| Crystal | Case | Theory | Remark | Result |
|---|---|---|---|---|
| bare amorphous InGaZnO4 | one impact of a neutral 15 eV Ar atom, incident along the normal, aimed at a point 0.1 Å from the highest In atom, on a line that passes 1.69 Å from O at the top and 0.10 Å from In 1.2 Å below the top, slab at 0 K, depths below the host's highest atom, negative above it | r²SCAN molecular dynamics | one trajectory, not a mean; a learned potential made the glass | gain in potential energy (at 54.1 fs) 3.62 eV; gain in potential energy (at 66.8 fs) 3.31 eV; gain in potential energy (at 79.3 fs) 3.29 eV; gain in potential energy (at 122.3 fs) 5.11 eV; gain in potential energy (at 206.3 fs) 4.75 eV |
| bare (100) face of Ge with tilted dimers in p(2×2) periodicity | one impact of a neutral 50 eV Ar atom, perpendicular incidence, path 0.78 Å from one Ge lying 3.0 Å below the top and 1.28 Å from a second Ge lying 4.4 Å below the top, slab temperature 0 K, depths referenced to the highest host atom, positive downward | r²SCAN molecular dynamics | one trajectory, not a mean | gain in potential energy (at 26.7 fs) 16.44 eV; gain in potential energy (at 30 fs) 24.04 eV; gain in potential energy (at 89.8 fs) 18.61 eV; gain in potential energy (at 218.1 fs) 31.04 eV; gain in potential energy (at 419.1 fs) 24.57 eV; gain in potential energy (at 608.1 fs) 20.79 eV |
| fluorinated m-HfO2 (001) slab, 7.6 bridging F/nm², then 0.9/nm² O each exchanged for 2 F | recoil ejection of HfF from the surface, HfF given 16.03 eV along the outward surface normal as one unit, bound to the surface by 3 Hf-O and 3 Hf-F bonds, Hf 1.70 Å beneath the top atom, 1.06 nm² cell, T = 0 K, one MD run | r²SCAN molecular dynamics | may be off, as the trajectory didn't conserve energy well | gain in potential energy (at 14.47 fs) 1.36 eV; gain in potential energy (at 26.7 fs) 2.47 eV; gain in potential energy (at 41.57 fs) 3.81 eV; gain in potential energy (at 59 fs) 5.87 eV; gain in potential energy (at 82.78 fs) 7.27 eV; gain in potential energy (at 107.59 fs) 8.14 eV |
| single layer of MoS2 | one impact of a neutral 50 eV Ar atom, incident angle 75° (0° = normal), undeflected path 1.18 Å from one S and 0.63 Å from a second, both in the top layer, sample at 0 K, depths referenced to the topmost host atom, negative outward | r²SCAN molecular dynamics | one trajectory, not a mean | gain in potential energy (at 122 fs) 3.19 eV; gain in potential energy (at 165.6 fs) 1.52 eV; gain in potential energy (at 205.8 fs) 2.73 eV |
| H/Si0.5Ge0.5(100)-(2×1) (1 H per dimer atom) + HCl (3.3 nm⁻²) | recoil ejection of SiHCl from the surface, individual trajectory after a 5.953 eV surface-normal kick toward the vacuum on SiHCl as a whole, linked to the slab by 2 Si–Ge bonds, its Si located 3.49 Å below the uppermost atom, 1.22 nm² cell at 0 K | r²SCAN molecular dynamics | - | gain in potential energy (at 13.74 fs) 0.99 eV; gain in potential energy (at 26.93 fs) 2.37 eV; gain in potential energy (at 46.73 fs) 3.72 eV; gain in potential energy (at 86.33 fs) 4.34 eV; gain in potential energy (at 144.73 fs) 4.88 eV; gain in potential energy (at 197.07 fs) 3.94 eV |
| clean (100)-oriented tungsten surface | one impact of a neutral 8 eV He atom, incident at 90° to the surface plane, undeflected path 1.87 and 0.60 Å from W atoms at the top and 1.5 Å below it, respectively, target temperature 0 K, depth increasing inward from the highest host atom | r²SCAN molecular dynamics | one trajectory, not a mean | gain in potential energy (at 0.7 fs) 0.07 eV; gain in potential energy (at 4 fs) 0.25 eV; gain in potential energy (at 7.4 fs) 0.68 eV; gain in potential energy (at 10.9 fs) 1.57 eV; gain in potential energy (at 14.8 fs) 3.15 eV; gain in potential energy (at 20.7 fs) 6.48 eV |
| a-SiO2 surface with 4.1 Si-CH3 moieties per nm² | one impact of a neutral 25 eV Kr atom, incident normal to the surface, aimed at a point 0.1 Å from the highest Si atom, on a line 1.28 Å from H 1.7 Å above the top and 1.40 Å from C 0.8 Å above the top, slab at 0 K, depths below the host's highest atom, with negative values above it | r²SCAN molecular dynamics | the total energy wasn't well conserved; one trajectory, not a mean; a learned potential made the glass | gain in potential energy (at 343.4 fs) 7.75 eV |
| β-Si3N4(0001) with 6.0 NH2 and 6.0 NH per nm² and a NH2-for-Cl exchange density of 6.0 nm⁻² | one impact of a neutral 25 eV Ar atom, incidence normal to the surface, impact site 0.1 Å from the uppermost Si atom, passing 1.00 Å from Cl sitting 1.7 Å above the top and 0.10 Å from Si sitting 0.1 Å below the top, target at 0 K, depths relative to the host's topmost atom, positive down | r²SCAN molecular dynamics | one trajectory, not a mean | gain in potential energy (at 1.2 fs) -0.01 eV; gain in potential energy (at 7.1 fs) 0.09 eV; gain in potential energy (at 13 fs) 1.04 eV; gain in potential energy (at 19 fs) 5.36 eV; gain in potential energy (at 24.2 fs) 9.20 eV; gain in potential energy (at 27.1 fs) 8.18 eV |
| initially adsorbate-free Al(100) slab with Cl added at an areal density of 18.9 nm⁻² | recoil ejection of AlCl2 from the surface, individual trajectory after a 2.353 eV surface-normal kick toward the vacuum on AlCl2 as a whole, linked to the slab by 2 Al–Cl bonds, its Al located 1.30 Å below the uppermost atom, 1.27 nm² cell at 0 K | r²SCAN molecular dynamics | may be off, as the trajectory didn't conserve energy well | gain in potential energy (at 845.45 fs) 0.56 eV; gain in potential energy (at 977.91 fs) 0.60 eV |
| bare Si(100), with buckled dimers (p(2×2)) | one impact of a neutral 25 eV Ne atom, incident along the normal, on a line that passes 1.79 Å from Si at the top and 0.84 Å from Si 1.4 Å below the top, slab at 0 K, depths below the host's highest atom, negative above it | r²SCAN molecular dynamics | one trajectory, not a mean | gain in potential energy (at 0.8 fs) 0.03 eV; gain in potential energy (at 5.1 fs) 0.17 eV; gain in potential energy (at 9.3 fs) 0.70 eV; gain in potential energy (at 13.6 fs) 2.06 eV; gain in potential energy (at 18.1 fs) 4.49 eV; gain in potential energy (at 22.9 fs) 7.65 eV |
| bare (100)-oriented TiN surface | one impact of a neutral 25 eV Ar atom, incidence: normal, aim offset: 0.1 Å from center of widest top-layer gap, impact parameters: 1.40 Å (N, top) and 1.58 Å (N, top), slab: 0 K, depth origin: highest host atom (negative = above) | r²SCAN molecular dynamics | one trajectory, not a mean | gain in potential energy (at 37.1 fs) 15.37 eV; gain in potential energy (at 78.8 fs) 17.85 eV; gain in potential energy (at 101.3 fs) 15.66 eV; gain in potential energy (at 118.1 fs) 8.58 eV; gain in potential energy (at 149.3 fs) 5.71 eV; gain in potential energy (at 163.5 fs) 12.75 eV |